Calculated properties

crystal, symmetry, system, method, a [Å], cell length b [Å], c [Å], density [g/cc], mean nearest-neighbor separation [Å], shortest N nearest-neighbour distance [Å]
orthorhombic AlSc2N3, Immm, uniaxial strain ε = -1.5% along [001], HSE, 3.069, 4.456, 9.048, 4.265, 2.115, 2.080